Simulation summary

Heusler Pd2HfAl [Fm-3m], (111) surface, ending in Al over Pd
functional: DFT-r2SCAN
work function: 4.30 eV

La3PdAl3Ge2(11-20) surface [P-62m, No. 189], terminated by half a plane of Al over PdGe2
functional: DFT-r2SCAN
work function: 4.22 eV

Ti2Cu3 [I4/mmm], (101) surface, ending in Ti over Ti
functional: DFT-r2SCAN
work function: 3.69 eV

Ta3PdCu(103) surface [I4mm, No. 107], terminated by half a plane of Ta over Cu
functional: DFT-r2SCAN
work function: 4.21 eV